gas-phase reaction Y(hmds)3 → Y(hmds)2 + hmds, hmds: bis(trimethylsilyl)amido
functional: r2SCAN-D4//PBE0-D3(BJ)
remark: not checked against measurements; the functionals disagree widely
bond dissociation enthalpy at 298 K: 465.6 kJ/mol

gas-phase reaction AuMe3(PMe3) → AuMe2(PMe3) + Me
functional: ωB97M(2)//PBE0-D3(BJ)
remark: not checked against measurements
bond dissociation enthalpy at 298 K: 252.8 kJ/mol

gas-phase reaction GeCpCl3 → GeCl3 + Cp
functional: ωB97M-V//PBE0-D3(BJ)
remark: not checked against measurements
bond dissociation enthalpy at 298 K: 249.6 kJ/mol
Gibbs energy of reaction at 298 K and 1 bar: 192 kJ/mol
Gibbs energy of reaction at 500 K and 1 bar: 151 kJ/mol
Gibbs energy of reaction at 700 K and 1 bar: 111 kJ/mol

gas-phase reaction TaF4(NHtBu) → TaF4 + NHtBu
functional: ωB97M(2)//PBE0-D3(BJ)
remark: not checked against measurements
bond dissociation enthalpy at 298 K: 395.1 kJ/mol

gas-phase reaction Hf(NMe2)3(iPr-amd) → Hf(NMe2)3 + iPr-amd, iPr-amd: N,N'-diisopropylacetamidinato
functional: PBE0-D3(BJ)
remark: not checked against measurements
bond dissociation enthalpy at 298 K: 461.6 kJ/mol
reaction entropy at 298 K and 1 bar: 226 J/(mol K)

gas-phase reaction HfCl3(NEtMe) → HfCl2(NEtMe) + Cl
functional: ωB97M-V//PBE0-D3(BJ)
remark: not checked against measurements
bond dissociation enthalpy at 298 K: 515.6 kJ/mol
Gibbs energy of reaction at 298 K and 1 bar: 476 kJ/mol
Gibbs energy of reaction at 500 K and 1 bar: 448 kJ/mol
Gibbs energy of reaction at 700 K and 1 bar: 421 kJ/mol

gas-phase reaction TiCl3(OSiH3) → TiCl3 + OSiH3
functional: ωB97M-V//PBE0-D3(BJ)
remark: not checked against measurements; unsure, as CCSD(T) disagrees
bond dissociation enthalpy at 298 K: 433.1 kJ/mol
Gibbs energy of reaction at 298 K and 1 bar: 383 kJ/mol
Gibbs energy of reaction at 500 K and 1 bar: 347 kJ/mol
Gibbs energy of reaction at 700 K and 1 bar: 311 kJ/mol

the gas-phase reaction SnCl3(NEt2) → SnCl2(NEt2) + Cl
functional: CCSD(T)//PBE0-D3(BJ)
bond dissociation enthalpy at 298 K: 324.2 kJ/mol

gas-phase reaction Si(OMe)3(SH) → Si(OMe)3 + SH
functional: r2SCAN-D4//PBE0-D3(BJ)
remark: not checked against measurements
bond dissociation enthalpy at 298 K: 388.8 kJ/mol

gas-phase reaction BCl2(OSiMe3) → BCl2 + OSiMe3
functional: CCSD(T)//PBE0-D3(BJ)
remark: not checked against measurements
bond dissociation enthalpy at 298 K: 632.8 kJ/mol

the gas-phase reaction WF5 → WF4 + F
functional: CCSD(T)//PBE0-D3(BJ)
bond dissociation enthalpy at 298 K: 437.4 kJ/mol

gas-phase reaction Mo(CO)5(PMe3) → Mo(CO)4(PMe3) + CO
functional: PBE0-D3(BJ)
remark: this method missed its lab check
bond dissociation enthalpy at 298 K: 176.9 kJ/mol
reaction entropy at 298 K and 1 bar: 147 J/(mol K)

gas-phase reaction GaH2F → GaHF + H
functional: ωB97M(2)//PBE0-D3(BJ)
remark: not checked against measurements
bond dissociation enthalpy at 298 K: 330.3 kJ/mol

gas-phase reaction IrCp(chd) → IrCp + chd, chd: 1,3-cyclohexadiene
functional: ωB97M-V//PBE0-D3(BJ)
remark: not checked against measurements
bond dissociation enthalpy at 298 K: 453.3 kJ/mol
Gibbs energy of reaction at 298 K and 1 bar: 391 kJ/mol
Gibbs energy of reaction at 500 K and 1 bar: 347 kJ/mol
Gibbs energy of reaction at 700 K and 1 bar: 304 kJ/mol

gas-phase reaction FeCpH(CO)2 → FeH(CO)2 + Cp
functional: CCSD(T)//PBE0-D3(BJ)
remark: not checked against measurements; a ground state's spin is unsure; a large T1 diagnostic
bond dissociation enthalpy at 298 K: 491.3 kJ/mol

gas-phase reaction RhCp(CO)(SMe2) → RhCp(CO) + Me2S
functional: PBE0-D3(BJ)
remark: not checked against measurements; a ground state's spin is unsure
bond dissociation enthalpy at 298 K: 176.0 kJ/mol
reaction entropy at 298 K and 1 bar: 179 J/(mol K)

gas-phase reaction CaH2 → CaH + H
functional: CCSD(T)//PBE0-D3(BJ)
remark: not checked against measurements
bond dissociation enthalpy at 298 K: 253.7 kJ/mol

the gas-phase reaction Ru(thd)3 → Ru(thd)2 + thd, thd: 2,2,6,6-tetramethyl-3,5-heptanedionato
functional: PBE0-D3(BJ)
remark: not checked against measurements
bond dissociation enthalpy at 298 K: 331.1 kJ/mol
reaction entropy at 298 K and 1 bar: 249 J/(mol K)

gas-phase reaction GaMe2(OPh) → GaMe2 + OPh
functional: ωB97M(2)//PBE0-D3(BJ)
remark: not checked against measurements
bond dissociation enthalpy at 298 K: 349.1 kJ/mol

the gas-phase reaction BMe2(OSiH3) → BMe(OSiH3) + Me
functional: PBE0-D3(BJ)
remark: not checked against measurements
bond dissociation enthalpy at 298 K: 417.4 kJ/mol
reaction entropy at 298 K and 1 bar: 162 J/(mol K)

gas-phase reaction ZrCl4(OH2) → ZrCl4 + H2O
functional: PBE0-D3(BJ)
remark: not checked against measurements
bond dissociation enthalpy at 298 K: 58.1 kJ/mol
reaction entropy at 298 K and 1 bar: 120 J/(mol K)

gas-phase reaction Si(iBu)(NMe2)3 → Si(NMe2)3 + iBu
functional: ωB97M-V//PBE0-D3(BJ)
bond dissociation enthalpy at 298 K: 382.7 kJ/mol
Gibbs energy of reaction at 298 K and 1 bar: 315 kJ/mol
Gibbs energy of reaction at 500 K and 1 bar: 268 kJ/mol
Gibbs energy of reaction at 700 K and 1 bar: 222 kJ/mol

the gas-phase reaction TaF(OH)4 → Ta(OH)4 + F
functional: ωB97M-V//PBE0-D3(BJ)
bond dissociation enthalpy at 298 K: 596.4 kJ/mol
Gibbs energy of reaction at 298 K and 1 bar: 549 kJ/mol
Gibbs energy of reaction at 500 K and 1 bar: 516 kJ/mol
Gibbs energy of reaction at 700 K and 1 bar: 483 kJ/mol

the gas-phase reaction GaCl(NMe2)2 → Ga(NMe2)2 + Cl
functional: ωB97M(2)//PBE0-D3(BJ)
remark: not checked against measurements
bond dissociation enthalpy at 298 K: 444.1 kJ/mol

the gas-phase reaction AlH3(AsH3) → AlH3 + AsH3
functional: CCSD(T)//PBE0-D3(BJ)
bond dissociation enthalpy at 298 K: 42.9 kJ/mol

gas-phase reaction ZnMe2(thf) → ZnMe2 + THF, thf: tetrahydrofuran
functional: ωB97M(2)//PBE0-D3(BJ)
remark: not checked against measurements
bond dissociation enthalpy at 298 K: 29.1 kJ/mol

the gas-phase reaction Hf(NMe2)3(StBu) → Hf(NMe2)3 + StBu
functional: PBE0-D3(BJ)
remark: not checked against measurements
bond dissociation enthalpy at 298 K: 390.3 kJ/mol
reaction entropy at 298 K and 1 bar: 188 J/(mol K)

gas-phase reaction B(vinyl)3 → B(vinyl)2 + vinyl
functional: PBE0-D3(BJ)
remark: not checked against measurements
bond dissociation enthalpy at 298 K: 427.6 kJ/mol
reaction entropy at 298 K and 1 bar: 191 J/(mol K)

the gas-phase reaction WO2I2 → WOI2 + O
functional: r2SCAN-D4//PBE0-D3(BJ)
remark: not checked against measurements
bond dissociation enthalpy at 298 K: 694.5 kJ/mol

gas-phase reaction SnMe2(OH)2 → SnMe(OH)2 + Me
functional: ωB97M(2)//PBE0-D3(BJ)
bond dissociation enthalpy at 298 K: 290.8 kJ/mol

the gas-phase reaction MgCp2(NH2Me) → MgCp2 + MeNH2
functional: r2SCAN-D4//PBE0-D3(BJ)
remark: not checked against measurements
bond dissociation enthalpy at 298 K: 47.5 kJ/mol

gas-phase reaction LaCp2(CF3) → LaCp2 + CF3
functional: PBE0-D3(BJ)
remark: not checked against measurements
bond dissociation enthalpy at 298 K: 312.6 kJ/mol
reaction entropy at 298 K and 1 bar: 153 J/(mol K)